First-principles data

At the PBE level, a Re-for-Ru substitution in RuAsP (Pmn21, orthorhombic) (substituted fraction x = 1/8) (remark: doubtful: the moment doesn't fit the electron count, so bands are partly filled on this k-mesh) shows a cell spin magnetic moment of 0.637 μ_B and a largest atomic spin magnetic moment of 0.346 μ_B. According to PBE, a N-for-O substitution (next to 2 Hf and 1 Ti) in ordered Hf0.5Ti0.5O2 (I-4m2, tetragonal) (substituted fraction x = 1/20) has a cell spin magnetic moment of 1 μ_B. At the PBE level, Si substituting for Sb (site 4 of 4) in Al3AsSb2 (P3m1) (6.25% Si) (remark: doubtful) shows a cell spin magnetic moment of 0.349 μ_B and a largest atomic spin magnetic moment of 0.042 μ_B. According to PBEsol, a Ga-for-Cd substitution in ordered Cd0.5Zn0.5Se0.5Te0.5 (R3m, rhombohedral) (substituted fraction x = 1/7) (remark: doubtful) has a cell spin magnetic moment of 0.332 μ_B and a largest atomic spin magnetic moment of 0.072 μ_B. At the WC level, a neutral Ga-on-P antisite (site 1 of 2) in Ga2PAs (R3m) (32-atom cell) (remark: doubtful) shows a cell spin magnetic moment of 0.000 μ_B. According to RPBE, a Bi-for-Cd substitution in K2CdSiSe4 (I-4, tetragonal) (substituted fraction x = 1/4) has a cell spin magnetic moment of 1 μ_B and a largest atomic spin magnetic moment of 0.463 μ_B. At the PBE level, a N-for-O substitution (next to 1 Al) in AlYO3 (P3m1, trigonal) (with 4.76% nitrogen) shows a cell spin magnetic moment of 1 μ_B and a largest atomic spin magnetic moment of 0.507 μ_B. At the PBEsol level, a neutral vacant Mg site (site 2 of 2) in ordered Mg0.75Zn0.25O (C2/m, monoclinic) (simulation box of 32 atoms) shows a cell spin magnetic moment of 1.966 μ_B and a largest atomic spin magnetic moment of 0.172 μ_B. According to PBEsol, C substituting for N (site 1 of 5) in YSc3AlN5 (R3m) (1 in 15) (remark: doubtful: the moment doesn't fit the electron count, so bands are partly filled on this k-mesh) has a cell spin magnetic moment of 0.692 μ_B and a largest atomic spin magnetic moment of 0.171 μ_B. According to PBE, Cl substituting for S (site 2 of 3) in 6H-ZnS (P63mc) (16.7% Cl) (remark: doubtful) has a cell spin magnetic moment of 0.223 μ_B and a largest atomic spin magnetic moment of 0.046 μ_B. At the PBEsol level, La substituting for Hf in HfO2 (P42/nmc) (under +0.75% of biaxial strain in the (001) plane, 1 in 8) shows a cell spin magnetic moment of 0.997 μ_B and a largest atomic spin magnetic moment of 0.071 μ_B. According to PBE, a La-for-Sr substitution in cubic strontium titanate (Pm-3m, cubic) (with 14.3% lanthanum) (remark: doubtful) has a cell spin magnetic moment of 0.324 μ_B and a largest atomic spin magnetic moment of 0.044 μ_B. At the LDA level, a neutral vacant Si site in ordered Si0.5Ge0.5 (P3m1, trigonal) (simulation box of 36 atoms) (remark: doubtful) shows a cell spin magnetic moment of 0.238 μ_B and a largest atomic spin magnetic moment of 0.041 μ_B. According to WC, neutral P on the Al site (site 3 of 4) in In2Al4NP5 (P1, triclinic) (simulation box of 24 atoms) has a cell spin magnetic moment of 0.004 μ_B and a largest atomic spin magnetic moment of 0.000 μ_B. According to PBEsol, a neutral Sc interstitial in SrSc2ZrO6 (Pmc21) (40-atom cell) has a cell spin magnetic moment of 1 μ_B and a largest atomic spin magnetic moment of 0.203 μ_B. At the PBEsol level, a neutral Li interstitial defect in Ga5BAs6 (P3m1, trigonal) (simulation box of 48 atoms) (remark: doubtful) shows a cell spin magnetic moment of 1 μ_B.